{"compound": "Ge0.53125Si0.46875–Ge heterointerface, coherently strained to (110)-oriented Ge", "method": "HSE06 with spin–orbit coupling", "conduction-band edge of Ge above that of Ge0.53125Si0.46875 [eV]": 0.116, "valence-band edge of Ge0.53125Si0.46875 above that of Ge [eV]": -0.298, "calculated E_g(Ge0.53125Si0.46875) [eV]": 0.897, "calculated E_g(Ge) [eV]": 0.716}
{"compound": "YScO3–Pb0.5Ba0.5TiO3 heterointerface, coherently strained to (001)-oriented SrTiO3", "method": "a dielectric-dependent hybrid with spin–orbit coupling", "remark": "this method failed a lab check: barrier for electrons", "conduction-band edge of Pb0.5Ba0.5TiO3 above that of YScO3 [eV]": -3.230}
{"compound": "Ge0.625Si0.375–Si heterointerface, coherently strained to (110)-oriented Si", "method": "HSE06 with spin–orbit coupling", "conduction-band edge of Si above that of Ge0.625Si0.375 [eV]": -0.130, "valence-band edge of Ge0.625Si0.375 above that of Si [eV]": 0.678, "calculated E_g(Ge0.625Si0.375) [eV]": 0.575, "calculated E_g(Si) [eV]": 1.123}
{"compound": "GaP–GaP0.4375As0.5625 heterointerface, coherently strained to (001)-oriented AlP", "method": "HSE06 with spin–orbit coupling", "conduction-band edge of GaP0.4375As0.5625 above that of GaP [eV]": 0.063, "valence-band edge of GaP above that of GaP0.4375As0.5625 [eV]": -0.391, "calculated E_g(GaP) [eV]": 2.149, "calculated E_g(GaP0.4375As0.5625) [eV]": 1.821}
{"compound": "β-Al0.25In0.5Ga1.25O3/β-Al0.25In0.25Ga1.5O3 on β-In0.5Ga1.5O3(010)", "method": "a dielectric-dependent hybrid with spin–orbit coupling", "conduction-band edge of β-Al0.25In0.25Ga1.5O3 above that of β-Al0.25In0.5Ga1.25O3 [eV]": 0.164, "calculated E_g(β-Al0.25In0.5Ga1.25O3) [eV]": 4.519, "calculated E_g(β-Al0.25In0.25Ga1.5O3) [eV]": 4.742}
{"compound": "β-AlGaO3–β-Ga2O3 heterointerface, coherently strained to (−201)-oriented β-AlGaO3", "method": "a dielectric-dependent hybrid with spin–orbit coupling", "conduction-band edge of β-Ga2O3 above that of β-AlGaO3 [eV]": -0.870, "calculated E_g(β-AlGaO3) [eV]": 6.335, "calculated E_g(β-Ga2O3) [eV]": 5.244}
{"compound": "GaP0.1875As0.8125–Ga0.1875Al0.8125As heterointerface, coherently strained to (001)-oriented GaAs", "method": "HSE06 with spin–orbit coupling", "conduction-band edge of Ga0.1875Al0.8125As above that of GaP0.1875As0.8125 [eV]": 0.091, "valence-band edge of GaP0.1875As0.8125 above that of Ga0.1875Al0.8125As [eV]": 0.416, "calculated E_g(GaP0.1875As0.8125) [eV]": 1.459, "calculated E_g(Ga0.1875Al0.8125As) [eV]": 1.967}
{"compound": "β-Ga0.75Al1.25O3–β-Al1.5In0.25Ga0.25O3 heterointerface, coherently strained to (−201)-oriented β-Al1.5Ga0.5O3", "method": "a dielectric-dependent hybrid with spin–orbit coupling", "conduction-band edge of β-Al1.5In0.25Ga0.25O3 above that of β-Ga0.75Al1.25O3 [eV]": -0.116, "calculated E_g(β-Ga0.75Al1.25O3) [eV]": 6.748, "calculated E_g(β-Al1.5In0.25Ga0.25O3) [eV]": 6.411}
{"compound": "In0.125Al0.5625Ga0.3125N–AlN heterointerface, coherently strained to (0001)-oriented GaN", "method": "HSE06 with spin–orbit coupling", "conduction-band edge of AlN above that of In0.125Al0.5625Ga0.3125N [eV]": 1.108, "calculated E_g(In0.125Al0.5625Ga0.3125N) [eV]": 3.778, "calculated E_g(AlN) [eV]": 5.080}
{"compound": "β-Al0.5Ga1.5O3/β-Al0.25In0.5Ga1.25O3 on β-Ga2O3(010)", "method": "a dielectric-dependent hybrid with spin–orbit coupling", "conduction-band edge of β-Al0.25In0.5Ga1.25O3 above that of β-Al0.5Ga1.5O3 [eV]": -0.777, "calculated E_g(β-Al0.5Ga1.5O3) [eV]": 5.440, "calculated E_g(β-Al0.25In0.5Ga1.25O3) [eV]": 4.582}
{"compound": "KNbO3/Sr0.5Ca0.5ZrO3 on Sr0.5Ca0.5ZrO3(001)", "method": "a dielectric-dependent hybrid with spin–orbit coupling", "remark": "this method failed a lab check: barrier for electrons", "conduction-band edge of Sr0.5Ca0.5ZrO3 above that of KNbO3 [eV]": 2.540}
{"compound": "KNb0.75Ta0.25O3–KTaO3 heterointerface, coherently strained to (001)-oriented KTa0.75Nb0.25O3", "method": "a dielectric-dependent hybrid with spin–orbit coupling", "remark": "this method failed a lab check: barrier for electrons", "conduction-band edge of KTaO3 above that of KNb0.75Ta0.25O3 [eV]": 0.593}